Calculated properties

GeO7SiSnZr in P1 / TASK (remark: doubtful) / electron band mass: 1.68 m_0
Li3Te2 in P-3m1 / r²SCAN+D4 / cell volume per atom: 23.4 Å^3/atom
Cu2GaInSe4 in I-4 / DFT-r2SCAN / transverse acoustic velocity vT in polycrystalline form: 2.194 km/s / elastic Debye temperature θD: 256.3 K
AlGaIn3P5 in R3m / DFT-PBEsol / bulk modulus: 73 GPa